Task: estimate the r²SCAN result for RbNaTeBr₆ (space group P312, no. 149).
Answer: a-axis length 7.392 Å, c-axis length 7.426 Å, density 3.381 g/cm^3 and average nearest-neighbor distance ⟨dNN⟩ 2.833 Å

Task: estimate the optPBE-vdW result for Li₄CuPBrCl (space group Imm2, no. 44).
Answer: ΔEf -1.1 eV atom⁻¹

Q: What does GGA-PBEsol give for Sr2CaO2ClBr (space group I4mm) (remark: without LO-TO splitting)?
A: The top zone-centre optical mode is 543 1/cm.

Task: estimate the PET-OMAD-S (machine-learned potential) result for InGaB2N4 (space group I-42m).
Answer: arithmetic mean of the Voigt and Reuss shear moduli 132.8 GPa, Young's modulus E in the Hill approximation 334.4 GPa, single-crystal elastic constant C11 346.5 GPa, single-crystal elastic constant C12 167.5 GPa, single-crystal elastic constant C13 157.1 GPa and single-crystal elastic constant C33 436.8 GPa